Calculated properties

Formula	Space group	Theory	E_f [eV atom⁻¹]
Li3Ni2	R-3m, #166	r²SCAN	0.09
Ta3Mo2Ni4	I4/mmm, #139	r²SCAN	-0.25
Al7Ge13Si4Te8	P3m1	optB86b-vdW	-0.14
Mn2O3(SeO4)	P-3, #147	r²SCAN+U+rVV10	-1.16